Computed values

Si vacancy on Ni-terminated δ-Ni2Si(100), unreconstructed surface, lowest-energy termination; PBEsol + transition-state theory with r2SCAN vibrations (remark: the same calculation in r2SCAN missed its lab check on pure metals' adatoms; its lowest form is Ni vacancy plus Ni on Si's site; a lower path may exist); log10 D of the defect itself, not weighted by its concentration, in cm²/s at 300 °C across [010] -23.3; decimal logarithm of the thickness-weighted surface mass diffusivity δD in cm³/s at 100 °C, across [010], in the stoichiometric crystal -64.3; decimal logarithm of the thickness-weighted surface mass diffusivity δD in cm³/s at 300 °C, across [010], in the stoichiometric crystal -44.5; decimal logarithm of the thickness-weighted surface mass diffusivity δD in cm³/s at 400 °C, across [010], in the stoichiometric crystal -39.0
trimolybdenum silicide in #223, vacancy on the Si sublattice (VSi); r2SCAN + transition-state theory with r2SCAN vibrations (remark: this method missed its lab check on diffusion in compounds; an unusually large prefactor, for which the harmonic approximation is untested); base-10 logarithm of the defect diffusivity in cm²/s at 300 °C -38.7